Crystal; System; Theory; Distance from the Y atom to its nearest neighbour, C (charge +5) [Å]; Displacement of the Y atom from the lattice site (charge +5) [Å]; Distance from the Y atom to its nearest neighbour, C (charge +4) [Å]; Displacement of the Y atom from the lattice site (charge +4) [Å]; Distance from the Y atom to its nearest neighbour, Si (charge +3) [Å]; Displacement of the Y atom from the lattice site (charge +3) [Å]
4H-SiC; Y_{C}, Wyckoff 2a site, 4-fold coordinated by Si, mean neighbour distance 1.89 Å; HSE06; 2.48; 1.03; 2.46; 1.02; 2.36; 1.01